Formula; Space group; Case; Functional; Remark; Result
monoclinic gallia; -; vacant gallium site (Va_Ga), charge 0, spin 1/2, on the Ga site with 4 O at a mean 1.84 Å, about C1 symmetry, nucleus: Ga with 4 O at 1.83 to 1.85 Å, 3.98 Å from the atom with the most spin; PBEsol on HSE06 geometries; this charge is never the stable one; "quadrupole coupling eQVzz/h of ⁶⁹Ga 16.2 MHz; net spin on the atom (in its Voronoi cell) 0.002 electrons"
gallium(III) nitride; -; substitutional arsenic impurity at the gallium site (As_Ga), charge +1, spin 1/2, about C3v symmetry, nucleus: Ga with 4 N at 1.93 to 1.94 Å, 1.93 Å from the atom with the most spin, mean of 3 alike; HSE06; this charge is never the stable one; "quadrupole coupling eQVzz/h of ⁶⁹Ga -5.50 MHz; field-gradient asymmetry η 0.70; net spin on the atom (in its Voronoi cell) 0.001 electrons; net s spin on the atom (in its PAW sphere) -0.002 electrons; net p spin on the atom (in its PAW sphere) -0.002 electrons; net d spin on the atom (in its PAW sphere) 0.002 electrons"
indium gallium zinc oxide; P2/m, no. 10; nitrogen–lithium defect pair (N_O–Li_Zn), Ga and Zn ordered in rows, charge +3, spin 1/2, on the O site with 2 Ga and 2 Zn at a mean 1.99 Å, about C1 symmetry, nucleus: Ga with 5 O at 1.86 to 2.12 Å, 3.25 Å from the atom with the most spin; DD-PBE0 on HSE06 geometries; -; "quadrupole coupling eQVzz/h of ⁶⁹Ga 41.9 MHz; net spin on the atom (in its Voronoi cell) 0.006 electrons"